First-principles data

At the PBEsol level, tetragonal TaSF₂ [P4/mmm] shows a formation energy per atom of -2.02 eV atom⁻¹.

At the MACE-MPA-0 (machine-learned potential) level, calcite-type InBO₃ shows a formation energy per atom of -2.21 eV atom⁻¹.

At the PET-OMat-S (machine-learned potential) level, Fe2Co2PdPtNi2 [Pmmm] (2 + 2 superlattice) shows a formation energy per atom of -0.09 eV atom⁻¹.

According to PBEsol, trigonal BaMg₂Bi₂ [P3̄m1] (remark: doubtful: it includes the strain energy of another functional's geometry) has a formation energy per atom of -0.64 eV atom⁻¹.

At the PBE level, CsRbO2 [Pmmn] (1 + 1 superlattice) (remark: doubtful: it includes the strain energy of another functional's geometry) shows a formation energy per atom of -0.92 eV atom⁻¹.

At the PET-OMat-S (machine-learned potential) level, SnGe3Te2Se2 [Cm] (4 + 4 superlattice) shows a formation energy per atom of -0.20 eV atom⁻¹.

At the PBEsol level, calcite-type AlBO₃ [R3̄c] shows a formation energy per atom of -2.83 eV atom⁻¹.

At the PBEsol level, orthorhombic Fe₂CoNiB₄ [Pmm2] (1/1 superlattice) shows a formation energy per atom of -0.43 eV atom⁻¹.

According to SevenNet-0 (machine-learned potential), tetragonal CoNiAg₂Cu₄ [P4/nmm] (2/2 superlattice) has a formation energy per atom of 0.21 eV atom⁻¹.

At the RPBE level, orthorhombic Ta₃Ti [Cmmm] (remark: doubtful: it includes the strain energy of another functional's geometry) shows a formation energy per atom of 0.05 eV atom⁻¹.

According to PBE+D3(BJ), an atomically thin sheet of BiSbSeTe₂ has a formation energy per atom of -0.13 eV atom⁻¹.

At the PBEsol level, tetragonal Ga₃As₂Sb [I4̄m2] shows a formation energy per atom of -0.23 eV atom⁻¹.

According to PBE+D3, trigonal Zn₄TeSSe₂ [P3m1] (2/2 superlattice) has a formation energy per atom of -0.67 eV atom⁻¹.

According to LDA, orthorhombic CoPtNi [Imm2] (remark: doubtful: it includes the strain energy of another functional's geometry) has a formation energy per atom of -0.05 eV atom⁻¹.

At the r2SCAN+rVV10 level, hexagonal Co₃Si₂ [P6̄m2] (remark: doubtful: it includes the strain energy of another functional's geometry) shows a formation energy per atom of -0.25 eV atom⁻¹.

At the r2SCAN level, trigonal IrNiPtCu₃ [P3m1] (2/2 superlattice) (remark: doubtful: it includes the strain energy of another functional's geometry) shows a formation energy per atom of 0.06 eV atom⁻¹.

According to RPBE, NiWNb2Mo4 [P4/mmm] (1 + 1 superlattice) (remark: doubtful: it includes the strain energy of another functional's geometry) has a formation energy per atom of 0.07 eV atom⁻¹.

Experiment gives NiBi (P63/mmc) a formation enthalpy of -0.0399 eV/atom (hexagonal, 298 K). At the MACE-MPA-0 (machine-learned potential) level, NiAs-type NiBi shows a formation energy per atom of -0.04 eV atom⁻¹.

According to rev-vdW-DF2, an atomically thin sheet of ZrTe₂ (remark: doubtful: it includes the strain energy of another functional's geometry) has a formation energy per atom of -0.81 eV atom⁻¹.

According to PET-OMAD-S (machine-learned potential), TaVNb2As2P2 [Pmm2] (1 + 1 superlattice) has a formation energy per atom of -0.84 eV atom⁻¹.

At the vdW-DF-cx level, rhombohedral Sc₂GaAlO₆ [R3] (remark: doubtful: it includes the strain energy of another functional's geometry) shows a formation energy per atom of -3.14 eV atom⁻¹.

According to MS2, monoclinic Zr₄CN₃ [C2/m] (remark: doubtful: it includes the strain energy of another functional's geometry) has a formation energy per atom of -1.68 eV atom⁻¹.

According to LDA, monoclinic Mo₂W₂S₄Se₃Te [Pm] (1/1 superlattice) (remark: doubtful: it includes the strain energy of another functional's geometry) has a formation energy per atom of -0.79 eV atom⁻¹.

According to PBEsol, tetragonal CsSnIBr₂ [P4/mmm] has a formation energy per atom of -1.27 eV atom⁻¹.